First-principles data

At the r2SCAN+rVV10 level, Bi4Cu8O4S7 (I4/mmm) shows a formation energy per atom of -0.60 eV/atom. At the r2SCAN+U level, V2SiO5 (#70) shows a bulk elastic modulus of 200 GPa. At the r2SCAN meta-GGA level, CrFeCo4Si2 (#123) shows a cell volume per atom of 10.9 Å³/atom. At the HSE06 hybrid DFT level, AlAsS4 (#112) shows a theoretical Eg of 3.26 eV. According to r2SCAN meta-GGA, the (100) surface of LaIr2Ge2 (P4/nmm) has a work function of 4.02 eV. At the r2SCAN meta-GGA level, LuW2Mo (#129) shows a G-modulus of 73 GPa and a modulus of elasticity of 188 GPa. At the RPBE level, the Pd5Pb(20-21) surface (#164) (slab: large) shows a DFT-RPBE adsorption energy E_ads of H of -0.48 eV, a DFT-RPBE adsorption energy E_ads of S of -1.41 eV and a RPBE adsorption energy difference E_ads(H) − E_ads(S) of 0.93 eV. At the r2SCAN+rVV10 level, AgAsS2 (#2) shows a G-modulus of 13 GPa and a modulus of elasticity of 35 GPa. According to r2SCAN meta-GGA, Y2Ir (#58) has a cell volume per atom of 28.7 Å³/atom. At the r2SCAN meta-GGA level, the Sc2ZrGe3(010) surface (#63) shows a γ_surf of 1.24 J/m2. According to a search for hops corrected in HSE06 (with a learned potential, which alone relaxed some or all structures), Dy2Pt2O7 (#74) (remark: here with no correction for the supercell's size) has a HSE06 migration barrier of interstitial Cu along the lowest-energy path of 0.92 eV. At the r2SCAN+rVV10 level, Rb4KAu2Br3 (#123) shows a mass per unit volume of 5.16 g cm⁻³, an E_hull (compound itself excluded from the hull) of 15 meV atom⁻¹ and a cohesive energy per atom of 2.91 eV/atom. According to r2SCAN meta-GGA, the CoNiBe2(331) surface (#225) (spin-paired calculation) has a γ_surf of 3.36 J/m2. In the lab, CaMoO4 (I41/a) shows a shear modulus of 40 GPa and a Young's modulus of 103 GPa. At the r2SCAN+U level, powellite (CaMoO4) shows a G-modulus of 41 GPa and a modulus of elasticity of 105 GPa. At the r2SCAN meta-GGA level, ordered Mg0.2Zn0.8S (#119) shows a G-modulus of 32 GPa and a modulus of elasticity of 83 GPa. At the HSE06 with spin-orbit coupling where it matters, at 300 K level, Mg3CdO4 (Cmmm) shows a m*_DOS,e (HSE06) of 0.31 m₀. According to r2SCAN meta-GGA, K23Tl(CN2)12 (#8) has a net magnetic moment μ of 0.00 μB per atom. At the HSE06 hybrid DFT level, MgSnO3 (#73) (spin-paired calculation) shows a cell volume per atom of 11.4 Å³/atom. According to r2SCAN meta-GGA, the (001) surface of K3Na3Be4Zn2P6 (C2/m) (remark: may be polar) has a γ_surf of 1.09 J/m2. At the r2SCAN meta-GGA level, the (01-15) surface of La3O4 (R-3m) shows a work function of 2.57 eV. At the r2SCAN meta-GGA level, the (10-10) surface of SrAl2C2 (P63/mmc) shows a γ_surf of 1.20 J/m2. At the r2SCAN meta-GGA level, Hf3GeNbO6(AsO4)3 (#8) shows a mass per unit volume of 5.64 g cm⁻³, an E_hull (compound itself excluded from the hull) of 35 meV atom⁻¹ and a cohesive energy per atom of 5.85 eV/atom. At the r2SCAN meta-GGA level, ScWC2 (#194) shows a mass per unit volume of 9.47 g cm⁻³, an E_hull (compound itself excluded from the hull) of -28 meV atom⁻¹, a cohesive energy per atom of 7.29 eV/atom and a Fermi-level density of states of 0.40 per eV per atom. At the r2SCAN meta-GGA level, MoB2O6 (#2) shows a bulk elastic modulus of 36 GPa.